According to r²SCAN+rVV10, a threefold-coordinated Si atom with one dangling bond and three Si neighbours, near the interface between Si₂N₂O and Si(001) (1.0 Å into the Si from interface 2, total charge 0, reaction: Si• + H2 → Si-H + H) (remark: one path at one site in one model; an end point may not be fully relaxed; the same calculation in HSE06 missed its lab check) has a reaction energy for infinitely separated reactants and products of 1.33 eV. At the r²SCAN on HSE06 geometries level, the point defect N_B in h-BN in P6₃/mmc, No. 194 (experimental lattice parameters, q = -1, S = 1/2, approximately Cs symmetry) (remark: a lower, rearranged state exists) shows a total boron spin population of 0.17 electrons and a total nitrogen spin population of 0.83 electrons. At the HSE06 ΔSCF level, an O atom (bonded to 1 Ga at 1.83 Å, 1 Al at 1.84 Å and 1 Cu at 1.91 Å; bonded to the added Cu; 0.7 Å into the amorphous InGaZnO4 from the interface) at Cu on Ga's site with added H (charge 0; spin moment 1 μB; 1.5 Å into the amorphous InGaZnO4 from the interface) in a stack of amorphous Al2O3 on amorphous InGaZnO4 (remark: atoms' shifts narrowly missed their lab check; one small model of the interface; the mean of any spin-split line; includes a wider rearrangement of the stack) shows an O 1s core-level shift with respect to the mean binding energy in the interior of a-InGaZnO₄ without the defect of 0.19 eV. According to r²SCAN-D4/SMD//B3LYP-D4, aqueous-phase scission of the silicon–oxygen bond in Si(OSiH₃)F₂-OSiH₃ (a molecular model for SiO₂) by the HF₂⁻ ion (4 extra explicit H2O, [etchant] = 1 M, associative pathway) (remark: this method missed its lab check) has a Gibbs energy ΔG of the post-reactive complex relative to the reactants at infinite separation (25 °C) of -9.4 kJ/mol. According to HSE06 ΔSCF, an O atom (bonded to 1 H at 0.96 Å, 2 Zn at 2.07 to 2.16 Å and 1 In at 2.32 Å; bonded to the added H; 2.7 Å into the amorphous InGaZnO4 from the interface) at an O vacancy with added H (charge +3; 3.0 Å into the amorphous InGaZnO4 from the interface) in a stack of SiO₂ on InGaZnO₄ (both amorphous) (remark: atoms' shifts narrowly missed their lab check; one small model of the interface; includes a wider rearrangement of the stack; an unsure alignment; atoms move off their sites; the passivant doesn't stay bonded at the defect) has an O 1s BE shift vs. the same atom without the defect of 1.99 eV. According to transition-state theory on rev-vdW-DF2//r²SCAN+rVV10, the reaction N-H* + SiH2Cl2 → N-SiH2Cl* + HCl (first ligand exchange) on TiN(111), with a full layer of NH in the places of the next N (0.93 nm² surface cell) (remark: r2SCAN+rVV10 missed its lab check on barriers) has a log10 k (s⁻¹) for barrier crossing from the adsorbed state, 300 °C of 7.2 and a log10 k (s⁻¹) for barrier crossing from the adsorbed state, 400 °C of 7.8. At the r²SCAN with half a core hole level, an O atom (of a hydroxyl; neighbours Ga at 1.88 Å (which has 4 O), Ga at 1.92 Å (5 O); H at 0.981 Å; 0.98 Å from the defect) at interstitial H (charge +1; as a hydroxyl; nearest metals Ga at 2.4 Å, Ga at 2.6 Å, Ga at 2.8 Å, In at 3.1 Å and Zn at 3.1 Å) in a-InGaZnO (In:Ga:Zn = 2:1:1) (1 eV smearing, energy calibration from the experimental ZnO peak position) (remark: such values missed their lab check; a learned potential made the glass) shows an O K-edge onset energy (σ = 0.25 Mb) of 535.06 eV, a centre of gravity of the oxygen K-edge X-ray absorption spectrum over 528–548 eV of 540.68 eV, an energy of the 1st of 2 peaks in the oxygen K-edge X-ray absorption spectrum of 538.9 eV and an energy of the 2nd of 2 maxima in the oxygen K-edge X-ray absorption spectrum of 541.3 eV. According to DD-PBE0 on HSE06 geometries, Tc on Hf's site in monoclinic HfO2 in P21/c (charge 0, spin 3/2, about C1 symmetry, nucleus: O with 1 Tc at 2.02 Å and 2 Hf at 2.10 to 2.16 Å, 2.02 Å from the atom with the most spin) has a ¹⁷O Fermi contact term of 0.32 MHz, a ¹⁷O dipolar hyperfine coupling T (A∥ = a_iso + 2T) of 2.82 MHz, a ¹⁷O quadrupole coupling constant of -3.81 MHz and a spin density integrated over the atom's Voronoi cell of 0.090 electrons. At the r²SCAN ΔSCF on r²SCAN+rVV10 geometries level, a C atom (bonded to 3 H and C) of intact adsorbed BuPO3H2 on amorphous Al2O3 with 7.2 OH per nm² (coverage 0.45 per nm²) (remark: not checked against measurements; one small patch, and a learned potential made the glass; the surface is metastable, as it has a lower form) shows a core-level C 1s binding-energy shift (relative to C bonded to 3 H and C in gaseous BuPO3H2) of -0.78 eV, an initial-state part of the C 1s shift (relative to C bonded to 3 H and C in gaseous BuPO3H2) of 0.15 eV and a final-state (screening) part of the C 1s shift (relative to C bonded to 3 H and C in gaseous BuPO3H2) of -0.93 eV. According to r²SCAN, Ar at a vacancy trap on the Si sublattice of orthorhombic Ni2 Si1 in Pnma, No. 62 (remark: not checked against measurements; the whole cell distorts with the interstitial, so it may depend much on the cell's size; the small cell strains the interstitial, raising its energy) has a base-10 logarithm of the number of vacancies per host atom needed to bind half of the argon atoms at 100 °C of -66.8, a base-10 logarithm of the number of vacancies per host atom needed to bind half of the argon atoms at 400 °C of -37.0 and a base-10 logarithm of the number of vacancies per host atom needed to bind half of the argon atoms at 800 °C of -23.3. At the RPBE//r²SCAN+rVV10 level, the reaction Cu* + Cl* + CH4(g) → Cu vacancy + Cu(CH3)(g) + HCl(g) at a top Cu atom (originally bonded to 3 Cl) on (110) CuCl (1.60 nm² surface cell) (remark: r2SCAN+rVV10 missed its lab check on which materials etch; the whole slab distorted, so it may not be the real surface) shows a total reaction energy per atom removed of 2.85 eV. At the HSE level, an O vacancy near the interface of SiO₂ on a Si₀.₇₅Ge₀.₂₅(001) layer strained to the Si lattice (within amorphous SiO₂ at 4.2 Å from interface 1, bonded neighbors of site: 2 Si, E_F − E_V(Si₀.₇₅Ge₀.₂₅) = 0, vs. molecular O₂) (remark: one site in one model; not checked against measurements) shows an E_f (q = 0) of 5.37 eV. At the r²SCAN level, Ni in place of Si at the coincidence-lattice heterointerface of C54 TiSi₂(001) and Si-terminated 3C-SiC(111) (0.59 nm² per solute atom, 3:7 coincidence of surface unit cells, 10.7° in-plane rotation, strain in SiC of 1.6% and 1%, a-axis shortest and c-axis longest) (remark: not checked against measurements; an idealized interface, with no sites tried inside the SiC) shows an E_seg,FS (substitutional site in bulk TiSi₂, solute on the TiSi₂ fracture surface, negative if favourable) of -2.37 eV. At the HSE level, Al_Hf near the a-HfO₂/a-Al₂O₃ interface (distance to interface 2 = 1.1 Å, in a-HfO₂, O coordination number 6) (remark: one site in one model; shallow levels aren't counted; includes a wider rearrangement of the stack) shows a stable charge state at the a-HfO₂ VBM of 1 e and a thermodynamically stable charge state for E_F at the a-HfO₂ CBM of -1 e. According to rev-vdW-DF2, CO adsorbed on the Si-terminated NiSi₂(111) surface pre-covered by 15.6 Ni nm⁻² (surface cell area 1.15 nm²) has a d_min(C–Ni), adsorbate C to surface Ni of 1.77 angstrom and a d_C–O of the adsorbed species of 1.15 angstrom. According to HSE06 on r²SCAN geometries, a Zn atom (bonded to 4 O; 2.44 Å from the defect) (the higher in coupling of 2 such) at an O vacancy holding two H (charge +2; as one H on metal and a hydroxyl; the missing O was bonded to 3 In and 1 Zn; nearest metals Zn at 1.7 Å, In at 2.0 Å, In at 2.6 Å, In at 3.0 Å and In at 3.6 Å) in amorphous InZnO_x (In/Zn = 1/3) (remark: such values missed their lab check; a learned potential made the glass) has a QCC C_Q for Zn-67 of 25.3 MHz. At the r²SCAN ΔSCF on HSE06 geometries level, a Si atom (bonded to 3 O at 1.66 to 1.71 Å and 1 Hf at 3.08 Å; 1.3 Å from the defect's centre; 0.7 Å into the amorphous SiO2 from the interface) at an O vacancy (charge 0; 0.6 Å into the amorphous SiO2 from the interface) in a stack of HfO₂ (monoclinic, (001) orientation) on SiO₂ (amorphous) (remark: atoms' shifts narrowly missed their lab check; one small model of the interface; the frozen core made Si's shifts 12% too large in test molecules) shows a Si 2p core-level shift with respect to the mean binding energy in the interior of a-SiO₂ without the defect of -2.21 eV. At the r²SCAN ΔSCF level, an In atom (with a share of the trapped electrons; neighbours O at 2.15, 2.15, 2.22, 2.23 and 2.50 Å; nearest metal In at 2.98 Å; 2.0 Å from the defect) at an O vacancy with one H 4.1 Å away (charge -1; as H on metal; the missing O was bonded to 2 Ga and 1 Zn; the metals nearest to the vacant site are In at 2.0 Å, In at 2.1 Å, In at 2.4 Å, Ga at 2.8 Å and Ga at 3.5 Å) in InGaZnO₄ with an amorphous structure (remark: not checked against measurements; a learned potential made the glass; it may ionize in a larger cell; metals trap two of the electrons, and in HSE06 such forms are almost never as stable as charge +1; without the cell's charged background, about 0.2 eV higher per unit of positive charge) shows a ΔBE(In 3d) relative to the In mean in the defect-free film of -0.43 eV. At the rev-vdW-DF2 level, CO adsorbed on Al/Ru-terminated RuAl(110) (surface cell area 1.01 nm²) shows a work function at a coverage of 7.9 per nm² of 6.47 eV, an average net Bader charge on each adsorbate at 7.9 nm^-2 of -0.24 e, a work function at a coverage of 8.9 per nm² of 6.46 eV, an average net Bader charge on each adsorbate at 8.9 nm^-2 of -0.26 e, a work function at a coverage of 9.9 per nm² of 6.41 eV and an average net Bader charge on each adsorbate at 9.9 nm^-2 of -0.27 e. According to r²SCAN ΔSCF, Cl_O–Sr_Zr in monoclinic ZrO₂ (charge -1, on the O site with 3 Zr at 2.05 to 2.16 Å, atom: Sr with 6 O at 2.29 to 2.51 Å and 1 Cl at 2.75 Å, part of the defect) (remark: such values missed their lab check, which had only other elements) has a Sr 3d core-level binding energy shift relative to substitutional Sr on the Zr site in charge state -2 of 0.51 eV, an initial-state term of ΔE_B(Sr 3d) (reference: Sr on the Zr site, defect charge -2) of 0.52 eV and a core-hole screening contribution to the Sr 3d binding-energy shift with respect to substitutional Sr_Zr with charge -2 of -0.01 eV. According to dielectric-dependent r²SCAN hybrid on r²SCAN geometries, substitutional Fe on the Al site at the Sb-core 30° Shockley partial in cubic Al1 Sb1 in F4̄3m, No. 216 (Burgers vector 1/6⟨112⟩, line along ⟨110⟩, glide plane (111), core structure: glide set, with its core atoms paired along the line, one defect per 17.5 Å of line) (remark: the same calculation in r2SCAN missed its lab check in Si; includes the potential of a charged line, which depends on the cell) has an E_b to the dislocation (q = -1, E_b > 0 attractive) of 0.50 eV. According to r²SCAN, Ge_Ga–v_Ga in Ga1 N1 (spin magnetic moments of 2 and 1 μB in charge states 0 and -1, respectively) (remark: such values missed their lab check) has an emission linewidth at 0 K for electron capture by the 0 charge state of 0.32 eV and a FWHM at 0 K of the luminescence from hole capture by a centre of charge -1 of 0.33 eV. At the r²SCAN+rVV10 level, a shorted capacitor of polar (Pca21) Hf0.5Zr0.5O2 (001) between Ag(111) electrodes (8 cation planes thick, ordered alloy, fcc Ag strained to fit the film, abrupt single-domain model, polarization counted from cubic fluorite, polarized from bottom to top, with one O moved from the film's outermost layer into the electrode at the bottom interface, one per 79 Å², neutral cell, planes counted from the interface that the polarization points away from) (remark: not checked against measurements) shows a local density of states at the Fermi energy in cation plane 7 of 0.0048 per eV per cation and a local density of states at the Fermi energy in cation plane 8 of 0.094 per eV per cation. According to B2GP-PLYP-D3(BJ)//ωB97X-D3(BJ), the gas-phase dissociation SeH(NHtBu) → Se(NHtBu) + H (remark: not checked against measurements) has a bond strength (BDE, 0 K) of 2.62 eV.